Computed values

At the PBEsol level, rhombohedral KLi₂P [R3m, No. 160] (remark: without LO-TO splitting) shows a highest phonon wavenumber at q = 0 (without LO–TO splitting) of 470 1/cm. According to r2SCAN, trigonal TiSi₂C₃ [P3m1, No. 156] (remark: without LO-TO splitting) has a highest phonon wavenumber at q = 0 (without LO–TO splitting) of 893 1/cm. According to PBEsol, cubic CsVAs₂ [Fd3̄m, No. 227] (remark: without LO-TO splitting) has a highest phonon wavenumber at q = 0 (without LO–TO splitting) of 359 1/cm. According to PET-OMAD-S (machine-learned potential), rhombohedral In₅AsSb₄ [R3m, No. 160] (same cell size and shape as Ga₅AsSb₄) (remark: without LO-TO splitting) has a highest phonon wavenumber at q = 0 (without LO–TO splitting) of 260 1/cm. At the PBEsol level, tetragonal Pb₂GeTe₂F₂ [P4̄m2, No. 115] (remark: without LO-TO splitting) shows a highest phonon wavenumber at q = 0 (without LO–TO splitting) of 226 1/cm. At the r2SCAN level, orthorhombic lanthanum gallate (under +1.2% shear between [100] and [010]) (remark: without LO-TO splitting) shows a highest phonon wavenumber at q = 0 (without LO–TO splitting) of 709 1/cm. According to MACE-MPA-0 (machine-learned potential), Ba5Ga [P4/mmm] (remark: without LO-TO splitting) has a highest phonon wavenumber at q = 0 (without LO–TO splitting) of 102 1/cm. At the PBEsol level, orthorhombic Ca₂BeSbBi [Cmc2₁, No. 36] (remark: without LO-TO splitting) shows a highest phonon wavenumber at q = 0 (without LO–TO splitting) of 373 1/cm. According to r2SCAN, orthorhombic AcLuSe₃ [Cmcm, No. 63] (remark: without LO-TO splitting) has a highest phonon wavenumber at q = 0 (without LO–TO splitting) of 212 1/cm. At the r2SCAN level, orthorhombic TiPt₅ [Cmmm, No. 65] (remark: without LO-TO splitting) shows a highest phonon wavenumber at q = 0 (without LO–TO splitting) of 226 1/cm. At the r2SCAN level, tetragonal BaInGa₃ [I4̄m2, No. 119] (remark: without LO-TO splitting) shows a highest phonon wavenumber at q = 0 (without LO–TO splitting) of 203 1/cm. At the SevenNet-l3i5 (machine-learned potential) level, monoclinic Ba₂Nb₂O₇ [C2/m, No. 12] (under an applied pressure of 4 GPa) (remark: without LO-TO splitting) shows a highest phonon wavenumber at q = 0 (without LO–TO splitting) of 860 1/cm. At the HSE06 level, tetragonal MnCu₂Ga [P4/mmm, No. 123] (remark: not the ground state; doubtful: it relaxed to a cell whose proportions differ from the given one's by over 8%; without LO-TO splitting) shows a highest phonon wavenumber at q = 0 (without LO–TO splitting) of 225 1/cm. According to PBEsol, monoclinic CaIn₄Bi₂ [C2/m, No. 12] (remark: without LO-TO splitting) has a highest phonon wavenumber at q = 0 (without LO–TO splitting) of 157 1/cm. At the r2SCAN level, hexagonal Ti₆PtAl₂ [P6̄2m, No. 189] (remark: without LO-TO splitting) shows a highest phonon wavenumber at q = 0 (without LO–TO splitting) of 371 1/cm. At the r2SCAN level, trigonal AgCuF₆ [P312, No. 149] (under +2.4% shear between [112̄0] and [11̄00]) (remark: without LO-TO splitting) shows a highest phonon wavenumber at q = 0 (without LO–TO splitting) of 490 1/cm. According to PET-OMAD-S (machine-learned potential), tetragonal Li₂HgI₄ [P4̄2m, No. 111] (remark: without LO-TO splitting) has a highest phonon wavenumber at q = 0 (without LO–TO splitting) of 308 1/cm. According to PBEsol, tetragonal RuCuAl₄ [P4/mcc, No. 124] (remark: without LO-TO splitting) has a highest phonon wavenumber at q = 0 (without LO–TO splitting) of 387 1/cm. According to HSE06, CsCl-type cobalt aluminide (biaxially strained by +3% in the (111) plane) (remark: without LO-TO splitting) has a highest phonon wavenumber at q = 0 (without LO–TO splitting) of 353 1/cm. According to PBEsol, monoclinic In₄Sb₃P [Cm, No. 8] (+2% [001] uniaxial strain, lateral dimensions fixed) (remark: without LO-TO splitting) has a highest phonon wavenumber at q = 0 (without LO–TO splitting) of 273 1/cm. According to HSE06, B2 NiMn [Pm-3m] (+1.6% uniaxial strain along [110], other dimensions held) (remark: without LO-TO splitting) has a highest phonon wavenumber at q = 0 (without LO–TO splitting) of 256 1/cm. According to PBEsol, monoclinic BaPbCdO₂Br₂ [Cm, No. 8] (remark: without LO-TO splitting) has a highest phonon wavenumber at q = 0 (without LO–TO splitting) of 506 1/cm. According to PET-OMAD-S (machine-learned potential), triclinic Mg₂PbGePAs₃ [P1, No. 1] (remark: without LO-TO splitting) has a highest phonon wavenumber at q = 0 (without LO–TO splitting) of 350 1/cm. At the PBEsol level, monoclinic SrCa₂In₂As₄ [C2/m, No. 12] (remark: without LO-TO splitting) shows a highest phonon wavenumber at q = 0 (without LO–TO splitting) of 222 1/cm.